Computed values

NbSn2PtTe8 (P2/m) was studied in MS1, where its density of states within about 0.4 eV of the Fermi energy equals 0.532 states/eV per atom.

Within MS-B86bl, Pt2Pd8MgInGe2 (I4/mmm) is found to have a density of states within about 0.4 eV of the Fermi energy of 0.661 states/eV per atom.